Na7AsS2 [I4/mmm] by HSE06+D3 → total magnetic moment per atom 0.00 Bohr magnetons per atom
kesterite Cu2ZnSiS4 by HSE06 → total magnetic moment per atom 0.00 Bohr magnetons per atom
Ti2VCN2 [I4/mmm] by r²SCAN → total magnetic moment per atom 0.00 Bohr magnetons per atom
BiAsO4 [I41/amd, #141] by r2SCAN+rVV10 → total magnetic moment per atom 0.00 Bohr magnetons per atom